Calculated properties

| Formula | Case | Method | Remark | m_spin(coated FM slab) − m_spin(uncoated FM slab) [μB per molecule] |
|---|---|---|---|---|
| bare (111)-oriented nickel surface | ordered monolayer of the carboxylic acid C13H26O2 (R-COOH → RCOO* + ½ H2, R = dodecyl), 5.5 molecules per nm², 2 per cell | optB88-vdW on rev-vdW-DF2 geometries | not checked against measurements; uncertain by about 0.2 μB | 0.1 |